V$_{2}$MoRu$_{3}$Si$_{3}$ (Amm2), cell parameters taken from Ta$_{2}$MoRu$_{3}$Si$_{3}$
functional: r²SCAN
density of states N(E) averaged over approximately E$_{F}$ ± 0.2 eV: 0.918 states/eV per atom

TaTi2SnSe8 (P2/m), +3.38% shear strain between [100] and [010]
functional: LDA
calculated band gap E$_{g}$: 0.00 eV